DFT results

## amorphous Zr2Al2O7, reaction Al-O + HF → Al-F + H-O of one molecule with one Al-O bond, at one 1.74 Å bond picked for a low transition state, with the attacked Al bonded to 4 O, and the leaving O to 2 Al and 1 Zr at angles of 115° and 129° to the bond
rev-vdW-DF2 on r²SCAN+rVV10 geometries results
remark: the same calculation in r2SCAN+rVV10 missed its lab check on reaction energies; a learned potential made the glass; other bonds change too; the search is unsure in glasses with a metal; the molecule splits at another bond first; the attacked bond doesn't fully break
reaction energy relative to the gas-phase molecule and the pristine glass (negative = exothermic): -0.69 eV

## amorphous SiO2 with 4.1 OH per nm², reaction O-H* + Ge2H6 → O-GeH3* + GeH4, 1.45 nm² cell, gas at 10 Pa
transition-state theory on rev-vdW-DF2//r²SCAN+rVV10 results
remark: this method missed its lab check on sticking probabilities; one patch of a glass that a learned potential made; the slab has a lower form; with estimated vibrations
log₁₀ of the net reaction rate per surface site (s⁻¹) at 150 °C, side reactions ignored: -18.0
log₁₀ of the net reaction rate per surface site (s⁻¹) at 250 °C, side reactions ignored: -14.5
log₁₀ of the net reaction rate per surface site (s⁻¹) at 350 °C, side reactions ignored: -12.2
log₁₀ of the net reaction rate per surface site (s⁻¹) at 450 °C, side reactions ignored: -10.5